First-principles data

crystal; space group; case; method; remark; result
In7P2As2Sb3; P1, #1; neutral In monovacancy (VIn) (site 6 of 7), 28-atom cell, from the pure elements; MACE-MPA-0 (machine-learned potential); -; formation energy 1.34 eV
Rb2Li2ThO4; C2/m, #12; S replacing O (SO) (4-fold site), 1 in 16; DFT (PBEsol); -; ΔE_sub 2.03 eV
Rh8Al; I4/mmm, #139; (110) surface, 11.3 Å film; DFT (PBEsol); -; surface energy per unit area 2.61 J m⁻²
Pb3SnS3Se; R3m, #160; (11-20) surface, 10.4 Å film; DFT (LDA); doubtful: the cell's symmetry or starting geometry may have kept it from a lower structure; ionization potential (IP) 4.75 eV
Ba2SiO4; P21/m, #11; Ge replacing Si (GeSi), 1 in 8; hybrid DFT (HSE06); -; "lattice parameter along the a axis 5.858 Å; unit-cell parameter b 5.744 Å; c 7.789 Å; ⟨dNN⟩ (dopant site, 4-fold coordination) 1.755 Å; relative change in volume per atom 0.576 %"
Sr6Te5Se; C2/m; -; DFT (PBEsol); -; mh* (harmonic average over directions) 0.344 m_0
Y4GaTeSe2; P2/m, #10; neutral Ga-on-Se antisite (GaSe) (site 2 of 2), 32-atom cell; r2SCAN-L; -; mean density of states in a window of roughly ±0.4 eV centred on EF 0.374 states/eV per atom
HfPd3Ga2; P-3m1, #164; Cd replacing Pd (CdPd) (next to 7 Ga, 1 Hf and 6 Pd), 1 in 18; DFT (PBEsol); -; mean density of states in a window of roughly ±0.4 eV centred on EF 0.456 states/eV per atom
InAlO3; -; (100) film, about 10 Å thick (on the ordered crystal's own axes); DFT (PBEsol); -; electron affinity 4.99 eV
YScCu2O2Se2; P4mm, #99; neutral Se monovacancy (VSe) (site 1 of 2), 32-atom cell, from the pure elements; r2SCAN+rVV10; -; formation energy 2.45 eV
Sr4Zr4O11; P1; -; LC-ωPBE; doubtful; calculated maximum gap around the Fermi energy 6.237 eV
GaSnBi; I4mm, #107; (110) surface, 12.2 Å film; r2SCAN+SOC; -; surface energy per unit area 0.26 J m⁻²
Ti3TaC; C2/m, #12; O replacing C (OC), 1 in 6; DFT (r2SCAN); -; "lattice parameter along the a axis 9.685 Å; unit-cell parameter b 4.224 Å; c 8.162 Å; ⟨dNN⟩ (dopant site, 6-fold coordination) 2.099 Å; relative change in volume per atom -0.598 %"
Mg12Zn2In3Ga; P-6, #174; -; DFT (LDA); -; "mean density of states in a window of roughly ±0.4 eV centred on EF 0.378 states/eV per atom; mixing energy relative to Mg6ZnGa2 and Mg6ZnIn2 in the P-62m structure 0.725 meV per atom"
C49-TiSi2; -; Cd replacing Si (CdSi) (12-fold site), 1 in 20; r2SCAN-L; doubtful: it includes the strain energy of another functional's geometry; ΔE_sub 1.45 eV
TiAl2; Pmmn, #59; -; hybrid DFT (HSE06); -; mean density of states in a window of roughly ±0.2 eV centred on EF 0.428 states/eV per atom